{"compound": "ScRhGe (scandium rhodium germanide)", "space_group": "P6̄2m, No. 189", "method": "DFT (PBEsol)", "D(E) averaged from about 0.2 eV below to about 0.2 eV above EF [states/eV per atom]": 0.412}
{"compound": "intermetallic BaAgGaSn₂", "space_group": "I4mm, No. 107", "method": "optB86b-vdW", "D(E) averaged from about 0.2 eV below to about 0.2 eV above EF [states/eV per atom]": 0.346}
{"compound": "GeSn₄C", "space_group": "Cm, No. 8", "system": "at 3 GPa", "method": "LAK", "D(E) averaged from about 0.2 eV below to about 0.2 eV above EF [states/eV per atom]": 0.108}
{"compound": "intermetallic Ti₂Au", "space_group": "I4/mmm, No. 139", "method": "DFT-LDA", "D(E) averaged from about 0.2 eV below to about 0.2 eV above EF [states/eV per atom]": 0.545, "mean Fermi velocity ⟨vF⟩ [10⁵ m/s]": 3.476}
{"compound": "intermetallic Sr₂AuAl", "space_group": "R3m, No. 160", "method": "DFT (PBEsol)", "D(E) averaged from about 0.2 eV below to about 0.2 eV above EF [states/eV per atom]": 0.853, "mean Fermi velocity ⟨vF⟩ [10⁵ m/s]": 3.507, "G_Hill [GPa]": 9.54, "Young's modulus (Voigt–Reuss–Hill average) [GPa]": 25.06, "single-crystal elastic constant C11 [GPa]": 55.01, "single-crystal elastic constant C12 [GPa]": 22.03}
{"compound": "Ge₃C", "space_group": "R3̄m, No. 166", "system": "on the lattice of Si3C", "method": "DFT (r2SCAN)", "D(E) averaged from about 0.2 eV below to about 0.2 eV above EF [states/eV per atom]": 0.148}
{"compound": "HfTa₂NbC₄ (hafnium tantalum niobium carbide)", "space_group": "Pmmm, No. 47", "method": "DFT-LDA", "D(E) averaged from about 0.2 eV below to about 0.2 eV above EF [states/eV per atom]": 0.313}
{"compound": "Mg₂Pd₃Sb (magnesium palladium antimonide)", "space_group": "P3̄m1, No. 164", "system": "+2.4% biaxial strain in the (0001) plane", "method": "hybrid DFT (HSE06)", "D(E) averaged from about 0.2 eV below to about 0.2 eV above EF [states/eV per atom]": 0.302, "average in-plane stress (tensile positive) [GPa]": 3.966}
{"compound": "RuRh", "space_group": "Pmmn", "system": "on the lattice of RuPt", "method": "AM05", "D(E) averaged from about 0.2 eV below to about 0.2 eV above EF [states/eV per atom]": 1.112, "mean Fermi velocity ⟨vF⟩ [10⁵ m/s]": 4.590}
{"compound": "OsPt2", "space_group": "P-3m1", "method": "DFT (PBEsol)", "D(E) averaged from about 0.2 eV below to about 0.2 eV above EF [states/eV per atom]": 1.102, "mean Fermi velocity ⟨vF⟩ [10⁵ m/s]": 4.693, "direction-averaged Drude plasma frequency [eV]": 7.682, "in-plane Drude plasma frequency [eV]": 8.156, "free-carrier plasma energy in the c direction [eV]": 6.634, "ρ × λ (directional average) [10⁻¹⁶ Ω m²]": 4.975}
{"compound": "intermetallic Ti₂MoAl", "space_group": "P4₂/mmc, No. 131", "method": "DFT (PBEsol)", "D(E) averaged from about 0.2 eV below to about 0.2 eV above EF [states/eV per atom]": 1.392, "G_Hill [GPa]": 41.86, "Young's modulus (Voigt–Reuss–Hill average) [GPa]": 115.1, "single-crystal elastic constant C11 [GPa]": 206.6, "single-crystal elastic constant C12 [GPa]": 150.0, "single-crystal elastic constant C13 [GPa]": 90.11}
{"compound": "Co₃Si (cobalt silicide)", "space_group": "P6₃/mmc, No. 194", "system": "+1.2% uniaxial strain along [0001]", "method": "hybrid DFT (HSE06)", "D(E) averaged from about 0.2 eV below to about 0.2 eV above EF [states/eV per atom]": 0.484, "E_strain [meV atom⁻¹]": 2.007, "σ (uniaxial, tension positive) [GPa]": 5.569}
{"compound": "A15 V₃Al", "method": "GAM", "D(E) averaged from about 0.2 eV below to about 0.2 eV above EF [states/eV per atom]": 1.414, "degree of spin polarisation around EF [%]": -20.06, "maximum spin magnetic moment on a single atom [μ_B]": 0.473}
{"compound": "intermetallic Ru₃Pt₂Ni", "space_group": "P4/mmm, No. 123", "system": "+1.5% biaxial strain in the (100) plane", "method": "hybrid DFT (HSE06)", "D(E) averaged from about 0.2 eV below to about 0.2 eV above EF [states/eV per atom]": 0.909, "E_strain [meV atom⁻¹]": 9.606, "average in-plane stress (tensile positive) [GPa]": 7.183}
{"compound": "SrCr₂C₂ (strontium chromium carbide)", "space_group": "I4/mmm, No. 139", "system": "-1% biaxial strain in the (001) plane", "method": "r2SCAN+SOC", "D(E) averaged from about 0.2 eV below to about 0.2 eV above EF [states/eV per atom]": 0.521, "maximum spin magnetic moment on a single atom [μ_B]": 1.980, "maximum on-site orbital magnetic moment (absolute value) [μ_B]": 0.004}
{"compound": "HfNb2Mo3", "space_group": "Cmmm", "method": "WC", "D(E) averaged from about 0.2 eV below to about 0.2 eV above EF [states/eV per atom]": 0.922}
{"compound": "YRuPdSi2", "space_group": "I-4m2", "method": "AM05", "D(E) averaged from about 0.2 eV below to about 0.2 eV above EF [states/eV per atom]": 0.445}
{"compound": "intermetallic Nb₆IrPd", "space_group": "I4/mmm, No. 139", "method": "DFT (PBEsol)", "D(E) averaged from about 0.2 eV below to about 0.2 eV above EF [states/eV per atom]": 1.027, "G_Hill [GPa]": 46.79, "Young's modulus (Voigt–Reuss–Hill average) [GPa]": 130.7, "single-crystal elastic constant C11 [GPa]": 285.5, "single-crystal elastic constant C12 [GPa]": 192.0, "single-crystal elastic constant C13 [GPa]": 157.0}
{"compound": "TaMo₂N₃ (tantalum molybdenum nitride)", "space_group": "Amm2, No. 38", "method": "DFT (r2SCAN)", "D(E) averaged from about 0.2 eV below to about 0.2 eV above EF [states/eV per atom]": 0.500, "direction-averaged Drude plasma frequency [eV]": 5.277, "ρ × λ (directional average) [10⁻¹⁶ Ω m²]": 8.731}
{"compound": "SrMgPtGe2", "space_group": "I-4m2", "method": "DFT (PBEsol)", "D(E) averaged from about 0.2 eV below to about 0.2 eV above EF [states/eV per atom]": 0.333, "G_Hill [GPa]": 46.10, "Young's modulus (Voigt–Reuss–Hill average) [GPa]": 115.8, "single-crystal elastic constant C11 [GPa]": 131.8, "single-crystal elastic constant C12 [GPa]": 39.31, "single-crystal elastic constant C13 [GPa]": 56.07}
{"compound": "L10 NiFe", "space_group": "P4/mmm", "system": "+2.4% shear strain between [001] and [100]", "method": "DFT (r2SCAN)", "D(E) averaged from about 0.2 eV below to about 0.2 eV above EF [states/eV per atom]": 0.627, "mean Fermi velocity ⟨vF⟩ [10⁵ m/s]": 4.889, "degree of spin polarisation around EF [%]": -53.04, "maximum spin magnetic moment on a single atom [μ_B]": 2.964, "E_strain [meV atom⁻¹]": 2.302, "σ_shear [GPa]": 2.822, "experiment": "unstrained Fe0.5Ni0.5 (alloy, Fm-3m): ordered moment 2.54 μB (single crystal, for Fe, 300 K, disordered, neutron scattering)"}
{"compound": "intermetallic ScAu₅", "space_group": "P4/mmm, No. 123", "system": "on the lattice of YAu5", "method": "hybrid DFT (HSE06)", "D(E) averaged from about 0.2 eV below to about 0.2 eV above EF [states/eV per atom]": 0.359}
{"compound": "intermetallic AlNi₂Cu₃", "space_group": "P6/mmm, No. 191", "method": "hybrid DFT (HSE06)", "remark": "doubtful: the k-mesh, or the interpolation on it, may be too coarse", "D(E) averaged from about 0.2 eV below to about 0.2 eV above EF [states/eV per atom]": 0.338}
{"compound": "NbCrN (niobium chromium nitride)", "space_group": "P4/nmm, No. 129", "system": "+4.5% shear strain between [100] and [001]", "method": "LAK", "D(E) averaged from about 0.2 eV below to about 0.2 eV above EF [states/eV per atom]": 0.372}